- dried amorphous SiO2 substrate with exposed, strained silicon sites and 1.4 × 10¹⁴ free OH groups per cm², C atom (bonded to N and 3 C; one of 2 alike) of intact adsorbed SiH2(NHtBu)2, at a coverage of 0.69/nm²: r2SCAN ΔSCF on r2SCAN+rVV10 geometries (remark: its lab check passed, but had no case like this; one small patch, and a learned potential made the glass; the surface is metastable, as it has a lower form) E_B(C 1s) (adsorbate-free surface E_vac = 0, calibrated to one experimental line) 292.43 eV
- hydroxylated monoclinic HfO2(001), with 7.6 bridging OH per nm², C atom (in C4H13HfN2O; bonded to 3 H and N; one of 4 alike) of the adsorbed product of the step O-Hf(NMe2)3* + H2O → O-Hf(NMe2)2(OH)* + HNMe2 (earlier: Hf(NMe2)4 binds at O-H and loses NMe2 as HNMe2), coverage 0.95 per nm²: HSE06 ΔSCF on r2SCAN+rVV10 geometries (remark: its lab check passed, but had no case like this; the product may have lower forms) E_B(C 1s) (adsorbate-free surface E_vac = 0, calibrated to one experimental line) 290.57 eV